First-principles data

amorphous In-Ga-Zn-O (In:Ga:Zn = 2:1:1), In atom (bonded to 5 O at 2.01 to 2.27 Å), defect-free quenched configuration #5; HSE06 on r²SCAN geometries (remark: such values missed their lab check, which had only other elements; a learned potential made the glass); nuclear quadrupole interaction constant C_Q(¹¹⁵In) -325 MHz